Simulation summary

Crystal  Symmetry  Case  Method  Remark  Surface formation energy [J/m²]
Pt2Ga3  P63/mmc  (10-10) surface  GGA-PBEsol  -  1.01
Na$_2$Mg$_2$Al(PO$_4$)$_3$  Iba2  (110)-oriented surface  r²SCAN  perhaps lowered by a distortion  1.23